Formula; Space group; Method; Remark; Result
MgIn2GeN4; I-42m; DFT-HSE06; -; calculated E_gap 1.95 eV
Ru₃Ti on an a-ZrO₂ substrate; -; DFT-r2SCAN; "a learned potential made the glass; this method failed a lab check: effective work function on HfO₂"; Φm,eff 4.28 eV